Computed values

crystal	system	functional	remark	BE(Ru 3d5/2) relative to the Fermi edge with single-line experimental calibration [eV]	ΔE_B(Ru 3d5/2) relative to the substrate line [eV]	Ru 3d5/2 BE shift from the substrate line (initial-state part only) [eV]	final-state contribution to the Ru 3d5/2 core-level shift relative to the substrate peak [eV]
pristine Ru(0001)	surface Ru atom (bonded to 9 Ru, and to 2 C of the adsorbate; 0.1 Å above the adsorbate-free surface's top heavy atom; one of 2 alike) beside reacted Pt(MeCp)Me3 (split into C2H6Pt (on Ru), C6H7 (on Ru) and CH3 (on Ru)), surface coverage 0.99 nm⁻²	r²SCAN ΔSCF on r²SCAN+rVV10 geometries	its lab check passed, but had no case like this; other products may be lower	279.68	-0.32	-0.32	0.00